r²SCAN+U fit to orders gives KCoO$_{2}$ (potassium cobalt oxide) in I-42d, tetragonal (transition: Néel) a Néel temperature in the mean-field approximation from a fit to the energies of magnetic configurations of 1131 K, a θ$_{CW}$ (fit to energies of magnetic configurations) of -1366 K, a magnon bandwidth W from a fit to the energies of magnetic configurations of 146 meV and a magnon speed from a fit to the energies of magnetic configurations of 47.5 km/s.